Computed values

Calculations on Si self-diffusion along the Σ7 (321)[-111] symmetric tilt grain boundary in diamond-cubic Si (Q = 0) with HSE06 (remark: not checked against measurements) yield a silicon vacancy migration barrier in the [1̄11] direction of 2.64 eV, a silicon vacancy migration barrier in the [14̄5] direction of 2.64 eV, a Si SIA migration energy along [1̄11] of 1.39 eV and a Si SIA migration energy along [14̄5] of 1.58 eV.